Computed values

| formula | case | method | remark | log10 k_des (k_des in s⁻¹) for desorption of the intact molecule at 150 °C | log10 k_des (k_des in s⁻¹) for desorption of the intact molecule at 250 °C | log10 k_des (k_des in s⁻¹) for desorption of the intact molecule at 350 °C | log10 k_des (k_des in s⁻¹) for desorption of the intact molecule at 450 °C |
|---|---|---|---|---|---|---|---|
| OH-terminated amorphous SiO2 (4.1 OH nm⁻²) | inhibitor layer of imidazole (bound by imidazole → imidazole*), surface cell area 1.45 nm², 0.7 molecules nm⁻² | transition-state theory on rev-vdW-DF2//r2SCAN+rVV10 | r2SCAN+rVV10 missed its lab check on layers' densities and losses; one patch of a glass that a learned potential made; the slab has a lower form; this layer may not form | 2.7 | 5.5 | 7.3 | 8.6 |